Relaxed structures from a DFT study of TaAl3 (I4/mmm); D022 structure, in uniaxial strain normal to (001)

They can include metastable forms, forms that only their symmetry keeps from distorting, and reference structures, such as a clean host or a free molecule. Many lattices were held, and may come from another functional.

The crystal (TaAl3), relaxed in r2SCAN with its uniaxial tensile strain held at 1.2% and no other strain:
{"group": "I4/mmm", "cell": {"a": 3.833, "c": 8.598}, "sites": [["Al", "2b", 0, 0, 0.5], ["Al", "4d", 0, 0.5, 0.25], ["Ta", "2a", 0, 0, 0]]}

The crystal (TaAl3), relaxed in r2SCAN with its uniaxial tensile strain held at 3% and no other strain:
{"group": "I4/mmm", "cell": {"a": 3.833, "c": 8.751}, "sites": [["Al", "2b", 0, 0, 0.5], ["Al", "4d", 0, 0.5, 0.25], ["Ta", "2a", 0, 0, 0]]}

The crystal (TaAl3), relaxed in r2SCAN with its uniaxial tensile strain held at 6% and no other strain:
{"group": "I4/mmm", "cell": {"a": 3.833, "c": 9.006}, "sites": [["Al", "2b", 0, 0, 0.5], ["Al", "4d", 0, 0.5, 0.25], ["Ta", "2a", 0, 0, 0]]}

The crystal (TaAl3), relaxed in r2SCAN with its uniaxial tensile strain held at 9% and no other strain:
{"group": "I4/mmm", "cell": {"a": 3.833, "c": 9.26}, "sites": [["Al", "2b", 0, 0, 0.5], ["Al", "4d", 0, 0.5, 0.25], ["Ta", "2a", 0, 0, 0]]}

The crystal (TaAl3), relaxed in r2SCAN with its uniaxial tensile strain held at 12% and no other strain:
{"group": "I4/mmm", "cell": {"a": 3.833, "c": 9.515}, "sites": [["Al", "2b", 0, 0, 0.5], ["Al", "4d", 0, 0.5, 0.25], ["Ta", "2a", 0, 0, 0]]}

The crystal (TaAl3), relaxed in r2SCAN with its uniaxial tensile strain held at 15% and no other strain:
{"group": "I4/mmm", "cell": {"a": 3.833, "c": 9.77}, "sites": [["Al", "2b", 0, 0, 0.5], ["Al", "4d", 0, 0.5, 0.25], ["Ta", "2a", 0, 0, 0]]}

The crystal (TaAl3), relaxed in r2SCAN with its uniaxial tensile strain held at 18% and no other strain:
{"group": "I4/mmm", "cell": {"a": 3.833, "c": 10.025}, "sites": [["Al", "2b", 0, 0, 0.5], ["Al", "4d", 0, 0.5, 0.25], ["Ta", "2a", 0, 0, 0]]}

The crystal (TaAl3), relaxed in r2SCAN with its uniaxial tensile strain held at 21% and no other strain:
{"group": "I4/mmm", "cell": {"a": 3.833, "c": 10.28}, "sites": [["Al", "2b", 0, 0, 0.5], ["Al", "4d", 0, 0.5, 0.25], ["Ta", "2a", 0, 0, 0]]}

The crystal (TaAl3), relaxed in r2SCAN with its uniaxial tensile strain held at 24% and no other strain:
{"group": "I4/mmm", "cell": {"a": 3.833, "c": 10.535}, "sites": [["Al", "2b", 0, 0, 0.5], ["Al", "4d", 0, 0.5, 0.25], ["Ta", "2a", 0, 0, 0]]}

The crystal (TaAl3), relaxed in r2SCAN with its uniaxial tensile strain held at 27% and no other strain:
{"group": "I4/mmm", "cell": {"a": 3.833, "c": 10.79}, "sites": [["Al", "2b", 0, 0, 0.5], ["Al", "4d", 0, 0.5, 0.25], ["Ta", "2a", 0, 0, 0]]}

The crystal (TaAl3), relaxed in r2SCAN with its uniaxial tensile strain held at 30% and no other strain:
{"group": "I4/mmm", "cell": {"a": 3.833, "c": 11.044}, "sites": [["Al", "2b", 0, 0, 0.5], ["Al", "4d", 0, 0.5, 0.25], ["Ta", "2a", 0, 0, 0]]}

The crystal (TaAl3), relaxed in PBEsol with its uniaxial tensile strain held at 1.2% and no other strain:
{"group": "I4/mmm", "cell": {"a": 3.83, "c": 8.605}, "sites": [["Al", "2b", 0, 0, 0.5], ["Al", "4d", 0, 0.5, 0.25], ["Ta", "2a", 0, 0, 0]]}

The crystal (TaAl3), relaxed in PBEsol with its uniaxial tensile strain held at 3% and no other strain:
{"group": "I4/mmm", "cell": {"a": 3.83, "c": 8.758}, "sites": [["Al", "2b", 0, 0, 0.5], ["Al", "4d", 0, 0.5, 0.25], ["Ta", "2a", 0, 0, 0]]}

The crystal (TaAl3), relaxed in PBEsol with its uniaxial tensile strain held at 6% and no other strain:
{"group": "I4/mmm", "cell": {"a": 3.83, "c": 9.013}, "sites": [["Al", "2b", 0, 0, 0.5], ["Al", "4d", 0, 0.5, 0.25], ["Ta", "2a", 0, 0, 0]]}

The crystal (TaAl3), relaxed in PBEsol with its uniaxial tensile strain held at 9% and no other strain:
{"group": "I4/mmm", "cell": {"a": 3.83, "c": 9.268}, "sites": [["Al", "2b", 0, 0, 0.5], ["Al", "4d", 0, 0.5, 0.25], ["Ta", "2a", 0, 0, 0]]}

The crystal (TaAl3), relaxed in PBEsol with its uniaxial tensile strain held at 12% and no other strain:
{"group": "I4/mmm", "cell": {"a": 3.83, "c": 9.523}, "sites": [["Al", "2b", 0, 0, 0.5], ["Al", "4d", 0, 0.5, 0.25], ["Ta", "2a", 0, 0, 0]]}

The crystal (TaAl3), relaxed in PBEsol with its uniaxial tensile strain held at 15% and no other strain:
{"group": "I4/mmm", "cell": {"a": 3.83, "c": 9.779}, "sites": [["Al", "2b", 0, 0, 0.5], ["Al", "4d", 0, 0.5, 0.25], ["Ta", "2a", 0, 0, 0]]}

The crystal (TaAl3), relaxed in PBEsol with its uniaxial tensile strain held at 18% and no other strain:
{"group": "I4/mmm", "cell": {"a": 3.83, "c": 10.034}, "sites": [["Al", "2b", 0, 0, 0.5], ["Al", "4d", 0, 0.5, 0.25], ["Ta", "2a", 0, 0, 0]]}

The crystal (TaAl3), relaxed in PBEsol with its uniaxial tensile strain held at 21% and no other strain:
{"group": "I4/mmm", "cell": {"a": 3.83, "c": 10.289}, "sites": [["Al", "2b", 0, 0, 0.5], ["Al", "4d", 0, 0.5, 0.25], ["Ta", "2a", 0, 0, 0]]}

The crystal (TaAl3), relaxed in PBEsol with its uniaxial tensile strain held at 24% and no other strain:
{"group": "I4/mmm", "cell": {"a": 3.83, "c": 10.544}, "sites": [["Al", "2b", 0, 0, 0.5], ["Al", "4d", 0, 0.5, 0.25], ["Ta", "2a", 0, 0, 0]]}

The crystal (TaAl3), relaxed in PBEsol with its uniaxial tensile strain held at 27% and no other strain:
{"group": "I4/mmm", "cell": {"a": 3.83, "c": 10.799}, "sites": [["Al", "2b", 0, 0, 0.5], ["Al", "4d", 0, 0.5, 0.25], ["Ta", "2a", 0, 0, 0]]}

The crystal (TaAl3), relaxed in PBEsol with its uniaxial tensile strain held at 30% and no other strain:
{"group": "I4/mmm", "cell": {"a": 3.83, "c": 11.054}, "sites": [["Al", "2b", 0, 0, 0.5], ["Al", "4d", 0, 0.5, 0.25], ["Ta", "2a", 0, 0, 0]]}

The crystal (TaAl3), relaxed in RPBE with its uniaxial tensile strain held at 1.2% and no other strain:
{"group": "I4/mmm", "cell": {"a": 3.882, "c": 8.713}, "sites": [["Al", "2b", 0, 0, 0.5], ["Al", "4d", 0, 0.5, 0.25], ["Ta", "2a", 0, 0, 0]]}

The crystal (TaAl3), relaxed in RPBE with its uniaxial tensile strain held at 3% and no other strain:
{"group": "I4/mmm", "cell": {"a": 3.882, "c": 8.868}, "sites": [["Al", "2b", 0, 0, 0.5], ["Al", "4d", 0, 0.5, 0.25], ["Ta", "2a", 0, 0, 0]]}

The crystal (TaAl3), relaxed in RPBE with its uniaxial tensile strain held at 6% and no other strain:
{"group": "I4/mmm", "cell": {"a": 3.882, "c": 9.127}, "sites": [["Al", "2b", 0, 0, 0.5], ["Al", "4d", 0, 0.5, 0.25], ["Ta", "2a", 0, 0, 0]]}

The crystal (TaAl3), relaxed in RPBE with its uniaxial tensile strain held at 9% and no other strain:
{"group": "I4/mmm", "cell": {"a": 3.882, "c": 9.385}, "sites": [["Al", "2b", 0, 0, 0.5], ["Al", "4d", 0, 0.5, 0.25], ["Ta", "2a", 0, 0, 0]]}

The crystal (TaAl3), relaxed in RPBE with its uniaxial tensile strain held at 12% and no other strain:
{"group": "I4/mmm", "cell": {"a": 3.882, "c": 9.643}, "sites": [["Al", "2b", 0, 0, 0.5], ["Al", "4d", 0, 0.5, 0.25], ["Ta", "2a", 0, 0, 0]]}

The crystal (TaAl3), relaxed in RPBE with its uniaxial tensile strain held at 15% and no other strain:
{"group": "I4/mmm", "cell": {"a": 3.882, "c": 9.901}, "sites": [["Al", "2b", 0, 0, 0.5], ["Al", "4d", 0, 0.5, 0.25], ["Ta", "2a", 0, 0, 0]]}

The crystal (TaAl3), relaxed in RPBE with its uniaxial tensile strain held at 18% and no other strain:
{"group": "I4/mmm", "cell": {"a": 3.882, "c": 10.16}, "sites": [["Al", "2b", 0, 0, 0.5], ["Al", "4d", 0, 0.5, 0.25], ["Ta", "2a", 0, 0, 0]]}

The crystal (TaAl3), relaxed in RPBE with its uniaxial tensile strain held at 21% and no other strain:
{"group": "I4/mmm", "cell": {"a": 3.882, "c": 10.418}, "sites": [["Al", "2b", 0, 0, 0.5], ["Al", "4d", 0, 0.5, 0.25], ["Ta", "2a", 0, 0, 0]]}

The crystal (TaAl3), relaxed in RPBE with its uniaxial tensile strain held at 24% and no other strain:
{"group": "I4/mmm", "cell": {"a": 3.882, "c": 10.676}, "sites": [["Al", "2b", 0, 0, 0.5], ["Al", "4d", 0, 0.5, 0.25], ["Ta", "2a", 0, 0, 0]]}

The crystal (TaAl3), relaxed in RPBE with its uniaxial tensile strain held at 27% and no other strain:
{"group": "I4/mmm", "cell": {"a": 3.882, "c": 10.935}, "sites": [["Al", "2b", 0, 0, 0.5], ["Al", "4d", 0, 0.5, 0.25], ["Ta", "2a", 0, 0, 0]]}

The crystal (TaAl3), relaxed in RPBE with its uniaxial tensile strain held at 30% and no other strain:
{"group": "I4/mmm", "cell": {"a": 3.882, "c": 11.193}, "sites": [["Al", "2b", 0, 0, 0.5], ["Al", "4d", 0, 0.5, 0.25], ["Ta", "2a", 0, 0, 0]]}
